First-principles data

TASK on r²SCAN geometries predicts that GaAlAs2:C (P-4m2, [C] = 3.4×10²⁰ cm⁻³, 3.12% of Ga sites) (ordered alloy, periodic array of neutral dopants, at the undoped r2SCAN lattice, no spin-orbit coupling) (remark: not checked against measurements; one dopant per cell can't show mixed charge states) has a free carriers per dopant in the host bands of 0.00.
HSE06 on r²SCAN geometries predicts that bulk AlAs (F-43m) in which 3.12% of the aluminum sites are occupied by germanium (impurity density 6.8×10²⁰ cm⁻³) (periodic array of neutral dopants, at the undoped r2SCAN lattice, no spin-orbit coupling) (remark: not checked against measurements; one dopant per cell can't show mixed charge states) has a free carriers per dopant in the host bands of 0.00.
LAK on r²SCAN geometries gives SrTiO3 in the cubic Pm-3m structure with 12.5% of the Ti atoms replaced by Sn (2.1×10²¹ cm⁻³) (periodic array of neutral dopants, at the undoped r2SCAN lattice, no spin-orbit coupling) (remark: not checked against measurements; forms that distort the whole host were lower) a free carriers per dopant in the host bands of 0.00.
TASK on r²SCAN geometries predicts that Si3Ge (P-4m2) with Sn on 1.04% of the Si sites (3.8×10²⁰ cm⁻³) (ordered alloy, periodic array of neutral dopants, site beside 2 Si and 2 Ge, at the undoped r2SCAN lattice, site symmetry mm2, no spin-orbit coupling) (remark: not checked against measurements; another form is close in energy, and other methods may prefer it) has a free carriers per dopant in the host bands of 0.00.
TASK on r²SCAN geometries predicts that Zn2SnO4 (P4122):Si_Sn 25%, 3.1×10²¹ cm⁻³ (periodic array of neutral dopants, at the undoped r2SCAN lattice, no spin-orbit coupling) (remark: not checked against measurements) has a free carriers per dopant in the host bands of 0.00.
TASK on r²SCAN geometries gives 4H-SiC:Ti (P63mc, [Ti] = 1.3×10²¹ cm⁻³, 2.78% of C sites) (periodic array of neutral dopants, site beside 4 Si (quasi-cubic), at the undoped r2SCAN lattice, site symmetry m, no spin-orbit coupling) (remark: not checked against measurements) a free carriers per dopant in the host bands of 0.00.
TASK on r²SCAN+rVV10 geometries predicts that HfS2, P-3m1 phase, with 4.17% of Hf replaced by V (6.2 × 10^20 cm^-3) (bulk layered crystal, periodic array of neutral dopants, at the undoped r2SCAN+rVV10 lattice, no spin-orbit coupling) (remark: not checked against measurements; one dopant per cell can't show mixed charge states) has a free carriers per dopant in the host bands of 0.00.
HSE06 on r²SCAN geometries gives Al-site-doped AlN (P63mc, [Ga]/([Ga]+[Al]) = 2.78%, N_Ga = 1.3×10²¹ cm⁻³) (periodic array of neutral dopants, at the undoped r2SCAN lattice, no spin-orbit coupling) (remark: not checked against measurements) a free carriers per dopant in the host bands of 0.00, a calculated energy gap of the pure host crystal of 5.582 eV and a calculated E_LUMO − E_HOMO of the doped cell over the sampled k-points of 5.518 eV.
HSE06 on r²SCAN+rVV10 geometries predicts that MoTe2 (2H polytype, P63/mmc) containing 5.4×10²⁰ Si atoms per cm³ on 2.08% of its Te lattice sites (bulk layered crystal, periodic array of neutral dopants, at the undoped r2SCAN+rVV10 lattice, no spin-orbit coupling) (remark: not checked against measurements; one dopant per cell can't show mixed charge states) has a free carriers per dopant in the host bands of 0.00.
TASK on r²SCAN geometries predicts that Sn-doped InGaZnO4 (R3m, 25% of Zn sites substituted, 3.1×10²¹ cm⁻³) (crystal with Ga and Zn in separate layers, periodic array of neutral dopants, at the undoped r2SCAN lattice, site symmetry m, no spin-orbit coupling) (remark: not checked against measurements; the host is distorted throughout the cell; another form is close in energy, and other methods may prefer it; one dopant per cell can't show mixed charge states) has a free carriers per dopant in the host bands of 0.00.